Crystal  Symmetry  System  Functional  Remark  Surface energy [J/m²]
tetragonal TiNbC2  P4/mmm, #123  (1 1 0) face, t_film = 4.4 Å  optB88-vdW  doubtful: it includes the strain energy of another functional's geometry  1.94
tetragonal BaZnAlSi2  I-4m2, #119  (1 0 0) face, t_film = 8.9 Å  MACE-MPA-0 (machine-learned potential)  -  0.67
orthorhombic Ba2AuCu  Amm2, #38  (0 1 0) face, t_film = 11.3 Å  HSE03  doubtful: it includes the strain energy of another functional's geometry  0.52
orthorhombic AlGa2N3  Cmc21, #36  (1 0 0) face, t_film = 9.5 Å  MACE-MPA-0 (machine-learned potential)  -  1.60
tetragonal TiCoPtGa  I-4m2, #119  (1 0 0) face, t_film = 9.6 Å  hybrid DFT (HSE06)  doubtful: it includes the strain energy of another functional's geometry  2.53
tetragonal LaRhNiSi2  P4/nmm, #129  (1 0 0) face, t_film = 8.2 Å  MACE-MPA-0 (machine-learned potential)  -  1.32
orthorhombic Fe5Al6  Immm, #71  (0 0 1) face, t_film = 5.9 Å  MEAM (force field)  -  1.65
hexagonal SrPdP  P63/mmc, #194  (11-20) face, t_film = 10.2 Å  DFT (r2SCAN)  -  1.13